DFT results

We ran transition-state theory on r²SCAN+rVV10 on the reaction HfCl4 → HfCl3* + Cl* at a full inhibitor layer of butanethiol (bound by BuSH → C4H9S* + ½ H2; 5.3 per nm²) on 0.50 ML O/W(110) in the (2×1) phase (3-fold hollow sites) (1.70 nm² cell, gas at 10 Pa) (remark: not checked against measurements; from a constrained structure, not a true saddle; the final products' energy is unknown; with estimated vibrations) and found that its log10 of the net rate per site in s⁻¹, ignoring competing reactions (150 °C) is -52.3, its log10 of the net rate per site in s⁻¹, ignoring competing reactions (250 °C) is -42.4 and its log10 of the net rate per site in s⁻¹, ignoring competing reactions (350 °C) is -35.6.
When MoCl5 adsorbed on a full inhibitor layer of pentanenitrile (bound by BuCN → C5H8N* + ½ H2; 2.8 per nm²) on clean TiN(100) surface (1.78 nm² cell) is calculated with optB88-vdW//r²SCAN+rVV10 (remark: not checked against measurements), the molecular adsorption energy (negative if bound) is -3.23 eV.
We ran HSE06-D3(BJ)//r²SCAN+rVV10 on the reaction O-[C3H9Si]* + Y(MeCp)3 → O-Y(MeCp)2* + [C3H9Si]MeCp (Y(MeCp)3 = tris(methylcyclopentadienyl)yttrium) at a full inhibitor layer of (dimethylamino)trimethylsilane (bound by SiMe3(NMe2) + H* → SiC3H9* + C2H7N; 2.8 per nm²) on amorphous SiO2 with 4.1 OH per nm² (1.45 nm² cell) (remark: not checked against measurements; a higher saddle may lie on the way; one patch of a glass that a learned potential made; the slab has a lower form) and found that its transition-state energy (relative to the separated reactants) is 3.04 eV and its activation barrier (from the adsorbed state) is 3.85 eV.
When the reaction [C6H5N]H* + HfCl4 → [C6H5N]HfCl3* + HCl at a full inhibitor layer of aniline (bound by aniline → C6H6N* + H*; 1.7 per nm²), less one molecule per cell, on clean a-HfO2 surface (1.19 nm² cell, gas at 10 Pa) is calculated with transition-state theory on r²SCAN+rVV10 (remark: not checked against measurements; from a constrained structure, not a true saddle; one patch of a glass that a learned potential made; the reference layer relaxed to a lower form; the true top may be higher; with estimated vibrations), the log10 of the net rate per site in s⁻¹, ignoring competing reactions (150 °C) is -9.1, the log10 of the net rate per site in s⁻¹, ignoring competing reactions (250 °C) is -4.9 and the log10 of the net rate per site in s⁻¹, ignoring competing reactions (350 °C) is -2.0.
We ran optB88-vdW//r²SCAN+rVV10 on the reaction C2H5O* + H2O → EtOH + OH* at a full inhibitor layer of ethanol (bound by EtOH + OH* → C2H5O* + H2O; 3.4 per nm²) on amorphous WO3 with 4.1 × 10¹⁴ OH/cm² (model of W native oxide) (1.46 nm² cell) (remark: r2SCAN+rVV10 missed its lab check on layers' densities and losses; a lower path may exist; one patch of a glass that a learned potential made) and found that its activation barrier (from the adsorbed state) is 1.47 eV and its transition-state energy (relative to the separated reactants) is 0.90 eV.
When the reaction Hf(NMe2)4 → C8H23HfN4* + H* (by C-H scission; Hf(NMe2)4 = tetrakis(dimethylamido)hafnium) at a full inhibitor layer of (dimethylamino)trimethylsilane (bound by SiMe3(NMe2) → SiC5H14N* + ½ H2; 1.9 per nm²) on clean Ir(111) (1.59 nm² cell, gas at 10 Pa) is calculated with transition-state theory on rev-vdW-DF2//r²SCAN+rVV10 (remark: not checked against measurements; assumes that the H is carried off; with estimated vibrations), the log10 of the net rate per site in s⁻¹, ignoring competing reactions (150 °C) is -13.5, the log10 of the net rate per site in s⁻¹, ignoring competing reactions (250 °C) is -12.4 and the log10 of the net rate per site in s⁻¹, ignoring competing reactions (350 °C) is -11.6.
We ran transition-state theory on r²SCAN+rVV10 on the reaction HfCl4 → HfCl3* + Cl* (opening one of the surface's Si-Si bonds) on Si0.5Ge0.5(100), with OH on each dimer's Si and H on its Ge, on alternate sides of the row (1.22 nm² cell, gas at 10 Pa) (remark: this method missed its lab check on sticking probabilities; a lower path may exist; one random arrangement of the alloy; the product can fall back, so it assumes a further step that takes 1 s; with estimated vibrations) and found that its log10 of the net rate per site in s⁻¹, ignoring competing reactions (150 °C) is -30.0, its log10 of the net rate per site in s⁻¹, ignoring competing reactions (250 °C) is -26.5, its log10 of the net rate per site in s⁻¹, ignoring competing reactions (350 °C) is -24.4 and its log10 of the net rate per site in s⁻¹, ignoring competing reactions (450 °C) is -22.9.
We ran transition-state theory on rev-vdW-DF2//r²SCAN+rVV10 on tris(acetylacetonato)ruthenium adsorbed on a full inhibitor layer of (dimethylamino)trimethylsilane (bound by SiMe3(NMe2) → SiC5H14N* + ½ H2; 1.9 per nm²), less one molecule per cell, on bare Ru(0001) (1.57 nm² cell, gas at 10 Pa) (remark: not checked against measurements; with estimated vibrations) and found that its log10 of the equilibrium fractional coverage by the intact molecule, ignoring reactions (250 °C) is -11.1.
When the reaction C9H13O3Si* + H2 → SiPh(OMe)3 + H* at a full inhibitor layer of trimethoxy(phenyl)silane (bound by SiPh(OMe)3 → SiC9H13O3* + ½ H2; 1.3 per nm²) on clean Mo(110) (1.54 nm² cell, gas at 10 Pa) is calculated with transition-state theory on r²SCAN+rVV10 (remark: this method missed its lab check on layers' densities and losses; a barrierless path may exist), the Arrhenius activation energy of the reaction from the adsorbed state (250 °C) is 0.34 eV, the log10 of the prefactor of the reaction from the adsorbed state in s⁻¹ (250 °C) is 12.2, the log10 of the rate constant of the reaction from the adsorbed state in s⁻¹ (250 °C) is 8.9, the log10 of the reverse rate constant in s⁻¹ (250 °C) is 5.4 and the log10 of the reaction probability per collision (250 °C) is -26.1.
When the reaction Ru(EtCp)2 → C14H17Ru* + H* (by C-H scission; Ru(EtCp)2 = bis(ethylcyclopentadienyl)ruthenium) at a full inhibitor layer of 1-hexene (bound by BuCHCH2 → C6H11* + ½ H2; 2.7 per nm²), less one molecule per cell, on clean Cu(111) (1.48 nm² cell, gas at 10 Pa) is calculated with transition-state theory on rev-vdW-DF2//r²SCAN+rVV10 (remark: not checked against measurements; an unconfirmed saddle; with estimated vibrations), the Arrhenius activation energy of the reaction from the adsorbed state (250 °C) is 1.17 eV, the log10 of the rate constant of the reaction from the adsorbed state in s⁻¹ (250 °C) is 2.6, the log10 of the reverse rate constant in s⁻¹ (250 °C) is 5.1 and the log10 of the reaction probability per collision (250 °C) is -6.7.
We ran r²SCAN+rVV10 on the reaction O-[C6H11]* + Ru(EtCp)2 → O-Ru(EtCp)* + [C6H11]EtCp (Ru(EtCp)2 = bis(ethylcyclopentadienyl)ruthenium) at a full inhibitor layer of 3-hexyne (bound by hexyne + H* → C6H11*; 2.7 per nm²), less one molecule per cell, on amorphous MoO3 with 4.1 × 10¹⁴ OH/cm² (model of Mo native oxide) (1.46 nm² cell) (remark: one patch of a glass that a learned potential made) and found that its reacting C-C distance at the transition state is 2.22 Å, its reacting Ru-O distance at the transition state is 2.12 Å, its reacting C-O distance at the transition state is 1.36 Å, its reacting Ru-C distance at the transition state (shortest of 5) is 2.16 Å and its reacting Ru-C distance at the transition state (longest of 5) is 2.97 Å.
We ran rev-vdW-DF2//r²SCAN+rVV10 on the reaction [C4H9S]* + MoO2Cl2 → Cl* + [C4H9S]MoO2Cl at a full inhibitor layer of butanethiol (bound by BuSH + NH2* → C4H9S* + NH3; 3.4 per nm²), less one molecule per cell, on NH2/H-terminated Si(100)-(2×1) (one of each per dimer, all NH2 on the same side of the dimer row) (1.18 nm² cell) (remark: not checked against measurements) and found that its transition-state energy (relative to the separated reactants) is 0.11 eV, its activation barrier (from the adsorbed state) is 1.16 eV, its reaction energy (from the separated reactants to the adsorbed products) is -0.70 eV and its reaction energy (from the separated reactants to the separated products) is 0.19 eV.
When tetrakis(dimethylamido)hafnium adsorbed on a full inhibitor layer of (dimethylamino)trimethylsilane (bound by SiMe3(NMe2) + H* → SiC3H9* + C2H7N; 2.8 per nm²) on wurtzite CoO(0001) with 5.7 bridging OH per nm² (a model of cobalt's native oxide) (1.40 nm² cell) is calculated with rev-vdW-DF2//r²SCAN+rVV10 (remark: not checked against measurements; this method nearly closes the oxide's gap), the molecular adsorption energy (negative if bound) is -0.52 eV.
When the reaction Hf(NEtMe)4 → C12H31HfN4* + H* (by C-H scission; Hf(NEtMe)4 = tetrakis(ethylmethylamido)hafnium) on bare TiC(100) (1.21 nm² cell) is calculated with r²SCAN+rVV10 (remark: not checked against measurements), the reaction energy (from the separated reactants to the adsorbed products) is -2.11 eV.
When diethylzinc adsorbed on a full inhibitor layer of aniline (bound by aniline + OH* → C6H6N* + H2O; 4.5 per nm²), less one molecule per cell, on amorphous Al2O3 with 7.2 OH per nm² (1.11 nm² cell) is calculated with transition-state theory on ωB97M-V//r²SCAN+rVV10 (remark: not checked against measurements; crowded by its periodic images; one patch of a glass that a learned potential made; the slab has a lower form; with estimated vibrations), the Arrhenius activation energy of molecular desorption (250 °C) is 0.56 eV, the log10 of the rate constant of molecular desorption in s⁻¹ (150 °C) is 10.3, the log10 of the rate constant of molecular desorption in s⁻¹ (250 °C) is 11.6 and the log10 of the rate constant of molecular desorption in s⁻¹ (350 °C) is 12.5.
When the reaction MoO2Br* + H2 → MoHO2* + HBr on hydroxylated monoclinic ZrO2(-111), with 4.5 bridging OH per nm², carrying the product of O-H* + MoO2Br2 → O-MoO2Br* + HBr (1.33 nm² cell) is calculated with r²SCAN+rVV10 (remark: the reference surface relaxed to a lower form), the length of the new Mo-H bond in the product is 1.73 Å.